First-principles data

HfO2 (Pca21), W on Hf's site, in its lowest form at each charge by HSE06 hybrid DFT (remark: the supercell may bias an open shell's anisotropy; not checked against measurements) → formation energy relative to the unstrained crystal at -1.5% hydrostatic volume strain, defect charge 0 -52 meV, formation energy relative to the unstrained crystal at +1.5% hydrostatic volume strain, defect charge 0 53 meV, E_form(ε_biax = -2%) − E_form(ε_biax = 0), (001) plane, q = 0 -109 meV, E_form(ε_biax = +2%) − E_form(ε_biax = 0), (001) plane, q = 0 95 meV, ΔEf (q = 0) at -1% strain under uniaxial stress along [100] -24 meV, ΔEf (q = 0) at +1% strain under uniaxial stress along [100] 21 meV
Rh2Si (Pnma, orthorhombic), stoichiometric compound by RPBE + transition-state theory with r2SCAN vibrations (remark: the same calculation in r2SCAN missed its lab check on diffusion in compounds; a lower path may exist) → local Arrhenius slope −kB ∂ln D/∂(1/T) at 300 °C for net-transport, non-tracer D of whole formula units along b 3.56 eV, log10 of the mass-transport (not tracer) diffusion coefficient of whole formula units in cm²/s at 100 °C along the b axis -48.0, log10 of the mass-transport (not tracer) diffusion coefficient of whole formula units in cm²/s at 300 °C along the b axis -31.3, log10 of the mass-transport (not tracer) diffusion coefficient of whole formula units in cm²/s at 400 °C along the b axis -26.6
homogeneous gas reaction SiHCl3 + Cl → SiCl3 + HCl (abstraction by Cl) by PW6B95-D3(BJ)//ωB97X-D3(BJ) (remark: the same calculation in ωB97M-V missed its lab check on activation energies) → enthalpy of the doublet transition state relative to the separated reactants at 298 K -5.4 kJ mol⁻¹
Si(001) with an overlayer of SiO2 (model 2), Si atom (bonded to 3 O at 1.64 to 1.65 Å and 1 Si at 2.49 Å; 1.4 Å from the defect's centre; 4.1 Å into the amorphous SiO2 from the interface) at an O vacancy (charge 0; 5.2 Å into the amorphous SiO2 from the interface) in a stack by HSE06 ΔSCF (remark: atoms' shifts narrowly missed their lab check; one small model of the interface; the frozen core made Si's shifts 12% too large in test molecules; includes this model's interface dipole) → Si 2p XPS chemical shift from the mean binding energy inside the defect-free silicon 3.56 eV